Computed values

formula & symmetry & case & method & remark & volume per atom [Å3/atom] \\
\hline
Ba2Bi2O5 & Ima2 & -4.5% biaxial strain in the (001) plane & PBEsol & - & 18.3 \\
Ti5Cu6Al & Immm & +1.6% biaxial strain in the (010) plane & EAM (force field) & doubtful: it relaxed to a cell whose proportions differ from the given one's by over 8% & 14.7 \\